Computed values

Formula & Space group & Functional & Remark & Result \\
\hline
hexagonal LiS$_2$V & P6$_3$mc & r²SCAN+rVV10 & the magnetic order is undecided & largest atomic moment 1.63 μB; magnetisation 0.00 T \\
CaTaS3 & Pnma & DFT-r2SCAN & - & largest atomic moment 0.28 μB; magnetisation 0.00 T; size of the spin polarisation at Fermi level 0.00 %; lead of parallel spins over the best other order -6 meV per magnetic atom \\
UMnC2 & P4/nmm & DFT-r2SCAN & - & largest atomic moment 2.73 μB; magnetisation 0.00 T; size of the spin polarisation at Fermi level 0.00 %; lead of parallel spins over the best other order -32 meV per magnetic atom \\
tetragonal FO$_3$V$_2$ & P4/m & r²SCAN+U & - & largest atomic moment 1.45 μB; magnetisation 0.46 T; lead of parallel spins over the best other order 7 meV per magnetic atom \\
tetragonal CrGaMgO$_4$ & P4$_1$22 & r²SCAN+U & - & largest atomic moment 2.42 μB; magnetisation 0.00 T; lead of parallel spins over the best other order -17 meV per magnetic atom \\
orthorhombic BeNiO$_2$ & Fdd2 & r²SCAN+U & - & largest atomic moment 1.64 μB; magnetisation 0.67 T; lead of parallel spins over the best other order 4 meV per magnetic atom \\
triclinic Au$_5$Gd$_3$O$_{12}$ & P-1 & DFT-r2SCAN & the magnetic order is undecided & largest atomic moment 6.86 μB; magnetisation 0.00 T; lead of parallel spins over the best other order -1.2 meV per magnetic atom \\
normal spinel CoGa$_2$O$_4$ & - & DFT-r2SCAN & - & largest atomic moment 2.45 μB; magnetisation 0.00 T; lead of parallel spins over the best other order -14 meV per magnetic atom \\